DFT results

Compound, Space group, Case, Method, Remark, Result
monoclinic Ba₃O₉Ti₄ (100), C2, "Ba termination above Ti, from the bulk band edges", r²SCAN+U, -, EA 1.44 eV
orthorhombic Al₅As₃S₃, Pmm2, "Mg on the Al site, 2g position, fractional coordinates 0, 0.35, 0.03, growth environment where the defect forms most readily", r²SCAN with HSE06 band edges, further charges may be stable, E_form at the VBM (q = 0) 1.36 eV; E_form at the VBM (q = -1) 2.07 eV